Simulation summary

At the r2SCAN+rVV10 level, SiH2I2 adsorbed on W(110) (clean surface) (1.13 nm² cell) (remark: a lower, reacted state exists) shows a closest Si···W contact, Si of the molecule to W of the surface of 2.47 Å, a closest H···W contact, H of the molecule to W of the surface of 1.85 Å, a closest I···W contact, I of the molecule to W of the surface of 2.98 Å, a maximum Si-H bond strain in the molecule on adsorption of 15 % and an adsorbate net charge from Bader analysis of -0.83 e.